Calculated properties

When neutral Sb on the Ga site (Sb(Ga)) (site 4 of 7) in Ga7P6Sb (R3m, rhombohedral) (42-atom cell) is calculated with vdW-DF-C09, the calculated energy gap between occupied and unoccupied states is 0.000 eV.

When a (110) slab of MoGaO4 (I4_1md, tetragonal) (6.9 Å film) is calculated with hybrid DFT (HSE06), the net spin moment is 0.2 μ_B/atom.

We ran r2SCAN+D3(BJ) on an isolated sheet of CuV2F12 (P-1, triclinic) (1 layer) and found that its ionization energy is 8.2 eV.

We ran hybrid DFT (HSE06) on a (100) slab of CuAuSn (I4/mmm, tetragonal) (6.1 Å film) (remark: doubtful: it includes the strain energy of another functional's geometry) and found that its specific surface energy is 0.8 J/m2.

We ran DFT (PBEsol) on a neutral O-site vacancy (V(O)) (6-fold site) in MgCuO2 (Cmme, orthorhombic) (32-atom cell) and found that its near-Fermi-level density of states (DOS, window half-width ≈ 0.4 eV) is 0.263 states/eV per atom.

We ran vdW-DF2 on RhPd3Te6 (R3, rhombohedral) (remark: doubtful) and found that its near-Fermi-level density of states (DOS, window half-width ≈ 0.4 eV) is 0.492 states/eV per atom.

We ran DFT (PBEsol) on a (010) slab of Si2GeN4 (P2_1/m, monoclinic) (7.4 Å film) and found that its ionization energy is 5.9 eV.

When Ta3Nb2V2N7 (P3m1) is calculated with r2SCAN+SOC, the calculated energy gap between occupied and unoccupied states is 0.000 eV.

When a (110) slab of GaGe2Sb (I-42d, tetragonal) (8.4 Å film) is calculated with r2SCAN+SOC (remark: doubtful: it includes the strain energy of another functional's geometry), the specific surface energy is 0.8 J/m2.

We ran hybrid DFT (HSE06) on a (100) slab of FeCoPtNi (I-4m2, tetragonal) (5.5 Å film) (remark: doubtful: it includes the strain energy of another functional's geometry) and found that its specific surface energy is 1.8 J/m2.

When ZnSe (R3m) is calculated with hybrid DFT (HSE06), the calculated Eg (direct) is 2.361 eV. In experiments on ZnSe (F-43m), the band gap is 2.7 eV (bulk).

We ran DFT (PBEsol) on Ti2SiO6 (Cc, monoclinic) and found that its heat of formation is -3.0 eV atom⁻¹.

When a (100) slab of Pt2CuIn (I4/mmm, tetragonal) (8.1 Å film) is calculated with HSE12s (remark: doubtful: it includes the strain energy of another functional's geometry), the specific surface energy is 1.6 J/m2.

When CuZn2Al (I4/mmm, tetragonal) is calculated with DFT (PBEsol), the elastic stiffness coefficient c13 is 73.61 GPa, the elastic stiffness coefficient c33 is 168.9 GPa, the elastic stiffness coefficient c44 is 7.83 GPa, the ν_VRH is 0.425, the longitudinal sound velocity vl (polycrystalline) is 4.355 km/s and the polycrystalline transverse sound velocity is 1.570 km/s.

We ran rMS-RPBEl on Mo on the Ga site (Mo(Ga)) in D03 Fe3Ga (Fm-3m, cubic) (1 in 8) (remark: doubtful: it includes the strain energy of another functional's geometry) and found that its energy of substitution is 0.6 eV.

We ran DFT (PBEsol) on iron distannide (FeSn2) (I4/mcm, tetragonal) (remark: not the ground state) and found that its near-Fermi-level density of states (DOS, window half-width ≈ 0.4 eV) is 0.629 states/eV per atom, its DOS spin polarization near EF is -31.14 % and its largest on-site spin moment is 1.587 μ_B. Experiment gives FeSn2 (I4/mcm) an ordered moment of 1.64 μB (C16 (CuAl2 type), for Fe, 5 K).

When Zr3RhCo2Ga3 (P-62m, hexagonal) is calculated with DFT (PBEsol), the cell volume per atom is 16 Å³ per atom.

We ran SOGGA on Nb2GeO6 (Cc, monoclinic) and found that its heat of formation is -2.4 eV atom⁻¹.

When an isolated sheet of ZrTi2SnSe8 (C2/m, monoclinic) (2 layers) is calculated with r2SCAN+D3(BJ), the cleavage energy Ecl is 0.4 J/m2.

We ran optB88-vdW on neutral Ba on the Bi site (Ba(Bi)) in BaAgBiS3 (P2_1/m, monoclinic) (24-atom cell, from the pure elements) (remark: doubtful: it includes the strain energy of another functional's geometry) and found that its defect formation enthalpy ΔHf is -2.7 eV.

We ran hybrid DFT (HSE06) on Sn substituting for Ga in Sc4RuCu2Ga (R-3m) (1 in 4) and found that its energy of substitution is 0.0 eV.

We ran r2SCAN+D3(BJ)-ATM on the (110) surface of HfAg4Zn5 (P4/mmm) (4.3 Å film) and found that its work function Φ is 4.2 eV.

We ran PET-OMAD-S (machine-learned potential) on La on the Sr site (La(Sr)) in SrAg2Si2 (I4/mmm, tetragonal) (1 in 5) and found that its energy of substitution is -0.9 eV.

When BeZnS2 (Cm, monoclinic) is calculated with hybrid DFT (HSE06), the calculated band gap is 4.1 eV.

When Ca3Ga2P4 (C2/c, monoclinic) is calculated with hybrid DFT (HSE06), the cell volume per atom is 22 Å³ per atom.

When a neutral Ti-site vacancy (V(Ti)) in WTi2SnS8 (C2/m, monoclinic) (36-atom cell, from the pure elements) is calculated with MS0 (remark: doubtful: it includes the strain energy of another functional's geometry), the defect formation enthalpy ΔHf is 6.0 eV.

When Bi2S3O12 (C2/c, monoclinic) is calculated with hybrid DFT (HSE06), the heat of formation is -1.4 eV atom⁻¹. In the lab, Bi2S3O12 (phase not stated) shows a formation enthalpy of -2544.3 kJ/mol (298 K).

We ran DFT (r2SCAN) on a neutral Pt vacancy (next to 2 S and 4 Se) in a sheet of Pt2SSe3 (24-atom cell) and found that its ionization energy is 5.5 eV.

We ran r2SCAN+rVV10 on vanadium on the Ti site in HfTiIr4Zn2 (P4/mmm, tetragonal) (1 in 4) and found that its near-Fermi-level density of states (DOS, window half-width ≈ 0.4 eV) is 0.367 states/eV per atom.

We ran DFT-LDA on Ga substituting for Ir in Cr3Ir (Pm-3n) (1 in 8) and found that its near-Fermi-level density of states (DOS, window half-width ≈ 0.4 eV) is 1.294 states/eV per atom.

We ran DFT-LDA on a neutral As-site vacancy (V(As)) in InAl3P3As (Cm, monoclinic) (48-atom cell, from the pure elements) (remark: doubtful: it includes the strain energy of another functional's geometry) and found that its defect formation enthalpy ΔHf is 4.5 eV.

When a sheet of Zr2TaSe6 is calculated with hybrid DFT (HSE06), the work function Φ is 5.0 eV.